Calculated properties

crystal; system; functional; remark; result
Ta(NH)Cl adsorbate on an ε-TaN(101̄1) slab with N termination; -; rev-vdW-DF2; -; "shortest bond from adsorbate Ta to surface N 2.06 Å; shortest bond from adsorbate Ta to surface Ta 2.78 Å; shortest bond from adsorbate N to surface Ta 2.15 Å; Ta-Cl bond length within the adsorbate 2.32 Å; Ta-N bond length within the adsorbate 2.02 Å; N-H bond length within the adsorbate 1.03 Å"
Ta(NMe2)5 adsorbed on bare AlN(10-10); molecular adsorption, coverage 0.59 nm⁻²; r²SCAN+rVV10; "partly dissociated, with a bond stretched by over 18%; at best metastable, as a reacted form is lower in r2SCAN+rVV10"; "shortest bond from adsorbate Ta to surface N 2.19 Å; shortest bond from adsorbate N to surface Al 1.89 Å; largest change in Ta-N bond length on adsorption 0.482 Å; largest change in C-N bond length on adsorption 0.038 Å; largest change in C-H bond length on adsorption 0.019 Å"